First-principles data

Li4GeS3O in Cmc21 was studied in DFT-PBE, where its mean distance from S to its 5 nearest neighbours equals 2.431 Å.